Formula; Symmetry; Case; Theory; Remark; Result
Ge (germanium); -; Al–In defect pair (AlGe–InGe), total magnetic moment 1 μB for q = -1 and 0 μB for q = -2; HSE06; "the pair isn't bound at some charges; such energies were too low in their lab check"; "vertical luminescence energy for conduction-band electron capture, initial defect charge -1 0.19 eV; vertical defect-to-conduction-band transition energy, initial charge -2 0.49 eV; vertical transition energy for radiative hole capture, initial charge state -2 0.30 eV; Franck-Condon photoionization energy for hole release from charge -1 0.61 eV"
monoclinic hafnium dioxide; P21/c, #14; Ti–vacancy defect pair (TiHf–VO), O site type: 4 × Hf at mean 2.20 Å, spin polarization 1 μB at q = -1 and 2 μB at q = -2; r2SCAN; "the host also self-traps holes; such energies were too low in their lab check"; vertical transition energy for radiative hole capture, initial charge state -2 3.62 eV
sapphire (aluminium oxide); -; interstitial Fe (Fe_i), total magnetic moment 3 μB for q = +1 and 2 μB for q = 0; HISS; such values missed their lab check; "vertical luminescence energy for conduction-band electron capture, initial defect charge +1 0.52 eV; vertical defect-to-conduction-band transition energy, initial charge 0 3.13 eV; vertical transition energy for radiative hole capture, initial charge state 0 6.32 eV; Franck-Condon photoionization energy for hole release from charge +1 8.92 eV"
4H-carborundum; -; P–C defect pair (P_C–C_i), cubic-like C lattice site (k), N↑ − N↓ = 1 at charge +2 and 0 at charge +1 (moments in μB), local-minimum but not lowest-energy structure at charge +1; r2SCAN; "the pair isn't bound at some charges; such energies were too low in their lab check"; "vertical luminescence energy for conduction-band electron capture, initial defect charge +2 1.28 eV; vertical defect-to-conduction-band transition energy, initial charge +1 2.33 eV; vertical transition energy for radiative hole capture, initial charge state +1 0.28 eV; Franck-Condon photoionization energy for hole release from charge +2 1.32 eV"
HfZrO4 (hafnium zirconate); Pc, #7; N at the O position (NO), O site, CN = 2 Hf + 1 Zr, ⟨d⟩ = 2.11 Å, M = 1 μB (q = 0) and 0 μB (q = -1), metastable geometry for q = -1; HISS; "one charge is never the lowest (negative U); such values missed their lab check"; "vertical luminescence energy for conduction-band electron capture, initial defect charge 0 2.21 eV; vertical defect-to-conduction-band transition energy, initial charge -1 4.87 eV"
h-boron nitride; P63/mmc, #194; Mg at the B position (MgB), total magnetic moment 1 μB for q = 0 and 0 μB for q = -1; HISS; "it has rearranged away from the named sites; such values missed their lab check"; "vertical luminescence energy for conduction-band electron capture, initial defect charge 0 3.23 eV; vertical defect-to-conduction-band transition energy, initial charge -1 4.79 eV; vertical transition energy for radiative hole capture, initial charge state -1 1.47 eV; Franck-Condon photoionization energy for hole release from charge 0 3.03 eV"
AlN (aluminium nitride); -; Sc–vacancy defect pair (ScAl–VAl), spin magnetic moments of 2 and 3 μB in charge states +1 and 0, respectively, metastable in charge state 0; HSE06; "the spin is unsure; may be a broken-symmetry spin state; the pair isn't bound at some charges; such energies were too low in their lab check"; "vertical luminescence energy for conduction-band electron capture, initial defect charge +1 4.19 eV; vertical defect-to-conduction-band transition energy, initial charge 0 5.15 eV; vertical transition energy for radiative hole capture, initial charge state 0 0.44 eV; Franck-Condon photoionization energy for hole release from charge +1 1.41 eV"
GaAs (gallium monoarsenide); -; interstitial W (W_i), total magnetic moment 1 μB for q = +1 and 0 μB for q = 0; DD-r2SCAN; such values missed their lab check; "vertical luminescence energy for conduction-band electron capture, initial defect charge +1 0.25 eV; vertical defect-to-conduction-band transition energy, initial charge 0 0.60 eV; vertical transition energy for radiative hole capture, initial charge state 0 0.75 eV; Franck-Condon photoionization energy for hole release from charge +1 1.10 eV"
Si (elemental silicon); -; C–Te defect pair (CSi–TeSi), total magnetic moment 1 μB for q = +1 and 0 μB for q = 0; DD-r2SCAN; such values missed their lab check; "vertical luminescence energy for conduction-band electron capture, initial defect charge +1 0.51 eV; vertical defect-to-conduction-band transition energy, initial charge 0 0.74 eV; vertical transition energy for radiative hole capture, initial charge state 0 0.41 eV; Franck-Condon photoionization energy for hole release from charge +1 0.64 eV"
rutile germanium oxide; -; Co at the Ge position (CoGe), total magnetic moment 1 μB for q = 0 and 0 μB for q = -1; r2SCAN; "a lower electronic state was found; such energies were too low in their lab check"; "vertical luminescence energy for conduction-band electron capture, initial defect charge 0 1.03 eV; vertical defect-to-conduction-band transition energy, initial charge -1 2.31 eV; vertical transition energy for radiative hole capture, initial charge state -1 0.19 eV; Franck-Condon photoionization energy for hole release from charge 0 1.48 eV"
α-quartz silicon(IV) oxide; -; N–Li defect pair (N_O–Li_i), total magnetic moment 1 μB for q = +1 and 0 μB for q = 0; HSE06; such energies were too low in their lab check; "vertical luminescence energy for conduction-band electron capture, initial defect charge +1 4.10 eV; vertical defect-to-conduction-band transition energy, initial charge 0 6.81 eV; vertical transition energy for radiative hole capture, initial charge state 0 1.01 eV; Franck-Condon photoionization energy for hole release from charge +1 3.72 eV"
beta-gallia; -; Se at the O position (SeO), O site type: 3 × Ga at mean 1.91 Å, spin polarization 1 μB at q = +1 and 0 μB at q = 0; HISS; "one charge is never the lowest (negative U); such values missed their lab check"; "vertical luminescence energy for conduction-band electron capture, initial defect charge +1 2.27 eV; vertical defect-to-conduction-band transition energy, initial charge 0 4.45 eV"
bixbyite indium sesquioxide; -; Ca at the In position (CaIn), In site type: 6 × O at mean 2.18 Å, spin polarization 1 μB at q = 0 and 0 μB at q = -1; HISS; "the same atoms are lower as another defect; such values missed their lab check"; vertical luminescence energy for conduction-band electron capture, initial defect charge 0 0.97 eV
rutile TiO2; P42/mnm; Os on Ti's site, net spin 1 μB at charge +3 and 2 μB at charge +2; r2SCAN; "depends on the cell's size; such energies were too low in their lab check"; "vertical luminescence energy for conduction-band electron capture, initial defect charge +3 0.83 eV; vertical defect-to-conduction-band transition energy, initial charge +2 2.09 eV"
cubic BAs; F-43m; Ni on B's site, net spin 2 μB at charge -1 and 1 μB at charge -2; DD-r2SCAN; such values missed their lab check; "vertical luminescence energy for conduction-band electron capture, initial defect charge -1 0.07 eV; vertical defect-to-conduction-band transition energy, initial charge -2 0.37 eV; vertical transition energy for radiative hole capture, initial charge state -2 1.51 eV; Franck-Condon photoionization energy for hole release from charge -1 1.81 eV"
β-trisilicon tetranitride; P63/m, #176; P–P defect pair (PSi–PSi), total magnetic moment 0 μB for q = +2 and 1 μB for q = +1; HISS; "one charge is never the lowest (negative U); the pair isn't bound at some charges; such values missed their lab check"; "vertical luminescence energy for conduction-band electron capture, initial defect charge +2 1.22 eV; vertical defect-to-conduction-band transition energy, initial charge +1 4.87 eV; vertical transition energy for radiative hole capture, initial charge state +1 1.75 eV; Franck-Condon photoionization energy for hole release from charge +2 5.40 eV"